DFT results

Crystal	Space group	System	experimental value	Method	Remark	Result
mohite (Cu2SnS3)	-	(010) slab, 17.1-Å-thick slab	-	DFT (PBEsol)	-	surface energy σ 0.51 J/m²
ordered Si0.125Ge0.875	Cm, #8	-	-	DFT (LDA)	-	calculated band gap 0.00 eV
fcc Fe	Fm-3m, #225	(001) slab, 3.5-Å-thick slab	Fe (fcc, Fm-3m): mean surface energy 2.2 J/m²	PW91	not the ground state; doubtful: it includes the strain energy of another functional's geometry	surface energy σ 2.01 J/m²
ordered In0.5Ga0.5Se0.5Te0.5	R3m, #160	Sb substitutional on Te, substituted fraction x = 1/7	-	PBE+D3(BJ)	-	calculated largest gap near E_F 0.227 eV; calculated HOMO-LUMO gap 0.000 eV
fluorite-type ScH2	Fm-3m	(110) surface, 5.0 Å film	-	PET-OMAD-S (machine-learned potential)	-	surface energy σ 1.35 J/m²
Cs2SnI6 double perovskite	-	In substitutional on Sn, substituted fraction x = 1/4	-	PET-MAD-S 1.6 (machine-learned potential)	-	substitution energy E_sub -0.14 eV
LuTlSe2	R-3m, #166	neutral interstitial O, 28-atom cell, μ_i = μ_i(pure element)	-	MACE-MPA-0 (machine-learned potential)	-	E_form -1.47 eV
Cu2InAlO4	P-1	Zn substituting for Al, 1 in 4	-	DFT (PBE)	-	substitution energy E_sub 3.98 eV